Calculated properties

At the r2SCANh level, triclinic Al16InAg15Te8S24 (space group P1) shows a formation enthalpy of -0.80 eV per atom.
According to r2SCAN+D4, trigonal Nb2CI2 (space group P-3m1) has a D_calc of 6.94 g/cm3, an energy above the convex hull of competing phases of 122 meV per atom and a density of states at the Fermi level of 0.19 per eV per atom.